Simulation summary

CdZn7Se8 (F-43m, #216) | r2SCAN | band gap's slope at 300 K (by vibrations at a fixed lattice): -0.30 meV/K | band gap's zero point shift (by vibrations at a fixed lattice): -62 meV | band gap's shift at 300 K (by vibrations at a fixed lattice): -127 meV
Mg3Nb6O11 (P-3m1) | r2SCAN (remark: By 300 K the gap moves by over half of itself, which is too much for a theory of second order) | band gap's slope at 300 K (by thermal expansion): 0.02 meV/K | band gap's zero point shift (by thermal expansion): 10 meV | band gap's shift at 300 K (by thermal expansion): 13 meV
rock-salt SrO (Fm-3m) | r2SCAN | band gap's slope at 300 K (by thermal expansion): 0.01 meV/K | band gap's zero point shift (by thermal expansion): 2 meV | band gap's shift at 300 K (by thermal expansion): 5 meV
In3AlN4 (Cm, #8) | r2SCAN | band gap's slope at 300 K: -0.28 meV/K | band gap's zero point shift: -145 meV | band gap's shift at 300 K: -193 meV | band gap's change from 0 to 300 K: -48 meV | mean electronic permittivity: 6.80
trirutile-type magnesium tantalate | r2SCAN | band gap's slope at 300 K: -0.24 meV/K | band gap's zero point shift: -506 meV | band gap's shift at 300 K: -528 meV | band gap's change from 0 to 300 K: -22 meV | mean electronic permittivity: 4.70
GaAlSb2 (P-4m2, #115) | r2SCAN | band gap's slope at 300 K: -0.29 meV/K | band gap's zero point shift: -39 meV | band gap's shift at 300 K: -101 meV | band gap's change from 0 to 300 K: -62 meV | mean electronic permittivity: 12.40
magnesium sulphate (Cmcm, #63) | r2SCAN | band gap's slope at 300 K (by thermal expansion): -0.22 meV/K | band gap's zero point shift (by thermal expansion): -67 meV | band gap's shift at 300 K (by thermal expansion): -106 meV
strontium trisulfide (P-421m, #113) | r2SCAN | band gap's slope at 300 K: -0.85 meV/K | band gap's zero point shift: -203 meV | band gap's shift at 300 K: -374 meV | band gap's change from 0 to 300 K: -171 meV | mean electronic permittivity: 5.70